DFT results

C6H9N5Pd (P-1, No. 2), at 4 GPa by rVV10 (remark: doubtful) -> harmonic average of the effective mass of holes over crystal directions 2.452 mₑ
SO2 (Aea2), +2% uniaxial strain along [010] by rev-vdW-DF2 -> harmonic average of the effective mass of holes over crystal directions 2.012 mₑ, E_strain 0.092 meV/atom, uniaxial stress σ (positive in tension) 0.299 GPa
Mo2S2SeTe (P3m1) by r2SCAN+rVV10 -> harmonic average of the effective mass of holes over crystal directions 1.019 mₑ
Kr (Fm-3m) by HSE06+D3 (remark: doubtful) -> harmonic average of the effective mass of holes over crystal directions 2.671 mₑ
AgCaTeBr (R-3m, No. 166), at the lattice parameters of CaAgTeI by r2SCAN+D3(BJ) -> harmonic average of the effective mass of holes over crystal directions 0.602 mₑ
C8H12O4 (P-1, No. 2) by HSE06+D3(BJ) (remark: doubtful) -> harmonic average of the effective mass of holes over crystal directions 2.416 mₑ
C5FeO5 (C2/c, No. 15), (001) in-plane biaxial strain of +2%, no out-of-plane cell relaxation by r2SCAN+rVV10 (remark: doubtful) -> harmonic average of the effective mass of holes over crystal directions 6.604 mₑ
β-SnS (Cmcm, No. 63), (010) in-plane biaxial strain of +2%, no out-of-plane cell relaxation by r2SCAN meta-GGA -> harmonic average of the effective mass of holes over crystal directions 0.155 mₑ, E_strain 7.018 meV/atom, direction-averaged in-plane stress σ_ip (positive for tension) 2.226 GPa; vs measured: unstrained SnS (orthorhombic, Pnma): hole mass = 0.95 m_e (density-of-states)
tetragonal scheelite VBiO4, uniaxially strained by -3% along [001], zero transverse strain by r2SCAN meta-GGA -> harmonic average of the effective mass of holes over crystal directions 1.079 mₑ, E_strain 7.141 meV/atom, uniaxial stress σ (positive in tension) -6.213 GPa
fluorite CaF2, biaxial ε_∥ = +1.5%, (110) plane by SCAN+rVV10 -> harmonic average of the effective mass of holes over crystal directions 1.981 mₑ, E_strain 3.398 meV/atom, direction-averaged in-plane stress σ_ip (positive for tension) 2.384 GPa
scheelite-type VLuO4 (I4_1/a, No. 88), sheared by +1.5% between the [001] and [100] axes by r2SCAN meta-GGA -> harmonic average of the effective mass of holes over crystal directions 2.111 mₑ, E_strain 0.499 meV/atom, shear component of the stress tensor 0.957 GPa
MoLi6O6 (R-3, No. 148) by DFT-LDA -> harmonic average of the effective mass of holes over crystal directions 2.213 mₑ
HgZn2CdS4 (I-4, No. 82), at the lattice parameters of CdZn2HgSe4 by r2SCAN meta-GGA -> harmonic average of the effective mass of holes over crystal directions 0.365 mₑ
NbVO5 (Cc), +1% uniaxial strain along [010] by LAK -> harmonic average of the effective mass of holes over crystal directions 2.483 mₑ
ordered Sc0.5Ga0.5N (P-3m1, No. 164) by r2SCAN meta-GGA -> harmonic average of the effective mass of holes over crystal directions 0.588 mₑ, median optical transition energy 5.980 eV
C6H10N4O (P-1, No. 2), at 1 GPa by rVV10 (remark: doubtful: the cell isn't fully relaxed) -> harmonic average of the effective mass of holes over crystal directions 3.883 mₑ